Simulation summary

When rhombohedral Zn$_{2}$Cd$_{2}$CaTe$_{5}$ (R3m, No. 160) (-0.75% [0001] uniaxial strain) is calculated with DFT (r2SCAN), the theoretical band gap is 1.19 eV.
We ran hybrid DFT (HSE06) on monoclinic SnZn$_{2}$SeS$_{3}$ (Cm, No. 8) and found that its formation energy is -0.69 eV/atom.
We ran vdW-DF3-opt1 on rock salt MgTe ((111) in-plane biaxial strain of +3%) and found that its energy relative to the unstrained cell is 14.03 meV/atom and its mean in-plane stress, positive in tension is 2.755 GPa.
We ran DFT (r2SCAN) on rhombohedral NbBiBa$_{2}$O$_{6}$ (R$\bar{3}$, No. 148) and found that its formation energy is -2.70 eV/atom.
When tetragonal Ga$_{2}$ZnSiAs$_{4}$ (I$\bar{4}$2m, No. 121) ((100) in-plane biaxial strain of -2%) is calculated with HISS, the theoretical band gap is 1.96 eV.
When Ti6Al2O (Fm-3m) is calculated with DFT (r2SCAN), the longitudinal speed of sound in a polycrystal is 7.225 km/s, the transverse speed of sound in a polycrystal is 3.844 km/s and the elastic Debye temperature is 518.0 K.
When tetragonal Pt$_{3}$BaP (P4mm, No. 99) is calculated with hybrid DFT (HSE06) (remark: doubtful: it relaxed to a cell whose proportions differ from the given one's by over 8%), the formation energy is -0.89 eV/atom.
We ran DFT (r2SCAN) on tetragonal SnSiO$_{4}$ (I$\bar{4}$, No. 82) (biaxially strained by +4.5% in the (001) plane, cell otherwise fixed) and found that its energy relative to the unstrained cell is 7.325 meV/atom and its mean in-plane stress, positive in tension is 1.694 GPa.